Crystal  System  Functional  Remark  Result
clean Co(0001)  trimethylaluminium adsorbed, supercell area 0.84 nm², p_gas = 10 Pa  transition-state theory on rev-vdW-DF2//r2SCAN+rVV10  this method missed its lab check on desorption; a lower, reacted state exists; the adsorbed molecule has a nearly broken bond  lg θeq for molecular adsorption at 250 °C, with no reactions considered -1.0
clean Mo(110)  Cl atom (bonded to 3 Mo of the surface; one of 2 alike) of the adsorbed product of the step TiCl3* → TiCl2* + Cl* (earlier: TiCl4 dissociates at its bond to Cl), 0.89 nm⁻² coverage  PBEsol ΔSCF on r2SCAN+rVV10 geometries  its lab check passed, but had no case like this; the product may have lower forms  Cl 2p3/2 core-electron binding energy (CEBE) from EF on a scale anchored to one measured line 199.43 eV
amorphous indium-gallium oxide (1:2 In:Ga)  O atom (neighbours Ga at 1.89 Å (which has 4 O), Ga at 2.01 Å (5 O), In at 2.16 Å (5 O), In at 2.37 Å (3 O); 4.93 Å from the defect) at an O vacancy holding one H (charge 0; as H on metal; the missing O was bonded to 2 In and 1 Ga; nearest metals Ga at 1.6 Å, In at 2.2 Å, In at 2.7 Å, Ga at 3.1 Å and Ga at 3.4 Å)  LAK on r2SCAN geometries  a learned potential made the glass; this form is never the stable one in HSE06  local s spin magnetization inside the PAW sphere 0.008 electrons; p-orbital spin population in the atom's PAW sphere 0.054 electrons
amorphous In-Ga-Zn-O (In:Ga:Zn = 2:1:2)  O atom (bonded to 2 In and 1 Ga at 1.81 to 2.13 Å), defect-free quenched configuration #4  r²SCAN  such values missed their lab check; a learned potential made the glass  ¹⁷O quadrupolar coupling constant C_Q 5.33 MHz; EFG asymmetry parameter η 0.78